DFT results

| compound | space group | method | net magnetic moment μ [μB per atom] |
|---|---|---|---|
| AlHSe | P21/m | r2SCAN+rVV10 | 0.00 |
| Fr2PoSe4 | Cmcm | r2SCAN+rVV10 | 0.00 |